Computed values

r2SCAN+U+rVV10 gives the (001) facet of CuGdKO3 in P2_1/m a surface formation energy of 0.5 J/m².
r2SCAN predicts that the (110) surface of YNiBC in P4/nmm (no spin) has a surface formation energy of 1.6 J/m².
r2SCAN predicts that the (021) facet of Ge5La3 in Fdd2 has a surface formation energy of 0.8 J/m².
r2SCAN+rVV10 gives the (110) facet of AgCuGe2Li4 in I-42d a surface formation energy of 1.1 J/m².
r2SCAN predicts that the (10-11) facet of Ag2BaS4Sn in P3_121 has a surface formation energy of 0.5 J/m².
r2SCAN+rVV10 gives the (101) facet of S7Y5 in C2/m a surface formation energy of 0.9 J/m².
RPBE predicts that the (100) surface of LaPdIn4 in Cmcm has a surface formation energy of 0.6 J/m².
r2SCAN+rVV10 gives the (11-1) surface of RhAl31Bi16Sb16 in C2 a surface formation energy of 0.7 J/m².